Calculated properties

Hf$_2$IrAl$_3$ (space group R$\bar{3}$m), Hf$_\text{Ir}^{×}$ center, 24-atom supercell, referenced to the pure elements
functional: HSE06
remark: doubtful: it includes the strain energy of another functional's geometry
formation energy E$_f$: 3.27 eV

La$_3$RhAl$_3$Ge$_2$ (space group P31m), Ge$_\text{Al}^{×}$ center, 27-atom supercell, referenced to the pure elements
functional: PBEsol
formation energy E$_f$: 0.12 eV

RbH4VO2F4 (space group C2/c), neutral O vacancy, 24-atom cell, from the pure elements
functional: r2SCAN+D3(BJ)
formation energy E$_f$: 3.99 eV

BaRh$_2$B$_2$ (space group I4/mmm), v$_\text{Ba}^{×}$ center, 25-atom supercell, referenced to the pure elements
functional: BLYP
remark: doubtful: it includes the strain energy of another functional's geometry
formation energy E$_f$: 1.66 eV

AlB$_4$N$_5$ (space group I$\bar{4}$), O$_\text{i}^{×}$ center, 30-atom supercell, referenced to the pure elements
functional: SevenNet-0 (machine-learned potential)
formation energy E$_f$: 2.74 eV

Y$_6$As$_3$TeS$_2$ (space group C2/m), v$_\text{Y}^{×}$ center (next to 3 As, 1 S and 2 Te), 36-atom supercell, referenced to the pure elements
functional: MACE-MPA-0 (machine-learned potential)
formation energy E$_f$: 2.12 eV

Zr$_2$TiPd$_2$Ni$_2$As$_4$ (space group P1), Ni$_\text{Zr}^{×}$ center (11-fold site), 33-atom supercell, referenced to the pure elements
functional: r2SCAN+rVV10
formation energy E$_f$: 3.56 eV

La$_2$Y$_3$LuO$_9$ (space group P3m1), v$_\text{O}^{×}$ center (site 6 of 9), 45-atom supercell, referenced to the pure elements
functional: r2SCAN
formation energy E$_f$: 6.78 eV

MgAg$_3$ZnGa (space group P2$_1$/m), Zn$_\text{Ga}^{×}$ center, 36-atom supercell, referenced to the pure elements
functional: PBEsol
formation energy E$_f$: 0.10 eV

In$_5$P$_4$As (space group C2/m), v$_\text{In}^{×}$ center (site 1 of 3), 30-atom supercell, referenced to the pure elements
functional: mBEEF
remark: doubtful: it includes the strain energy of another functional's geometry
formation energy E$_f$: 2.05 eV

GeSi$_8$C (space group Cm), Si$_\text{Ge}^{×}$ center, 60-atom supercell, referenced to the pure elements
functional: r2SCAN
formation energy E$_f$: -0.06 eV

Lu2Ti2O7 (space group C2/m), neutral Ti vacancy, 33-atom cell, from the pure elements
functional: PBEsol
formation energy E$_f$: 16.43 eV

PbSnSSe (space group R3m), v$_\text{S}^{×}$ center (next to 6 Pb), 32-atom supercell, referenced to the pure elements
functional: PBEsol
formation energy E$_f$: 2.17 eV

Pt$_2$BiTe$_3$ (space group P$\bar{3}$m1), Te$_\text{Bi}^{×}$ center, 36-atom supercell, referenced to the pure elements
functional: AM05
remark: doubtful: it includes the strain energy of another functional's geometry
formation energy E$_f$: -0.31 eV

Sc$_2$NiAg (space group P4/mmm), Ag$_\text{Sc}^{×}$ center, 32-atom supercell, referenced to the pure elements
functional: BEEF-vdW
remark: doubtful: it includes the strain energy of another functional's geometry
formation energy E$_f$: 0.40 eV

In$_2$S$_3$ (space group Fddd), v$_\text{S}^{×}$ center (site 1 of 2), S-rich case, periodic cell with 40 atoms
functional: PBEsol
formation energy E$_f$: 1.90 eV